formula & system & method & min. Na bond length (most stable DW site) [Å] & net atomic charge of Na from Bader analysis, most stable site at the DW [e] & distance from Na to its nearest bonded neighbor in the preferred domain [Å] & net atomic charge of Na from Bader analysis, preferred domain [e] \\
\hline
substitutional Na on the Pb site at the 180° domain wall lying in the (100) plane of tetragonal PbTiO$_{3}$ & a and b fixed to the SrTiO$_{3}$ lattice, q = -1, defect site (0, 0, 0) in the paraelectric reference cell, 65 Å² of wall per defect & r2SCAN+rVV10 & 2.61 & 0.90 & 2.52 & 0.90 \\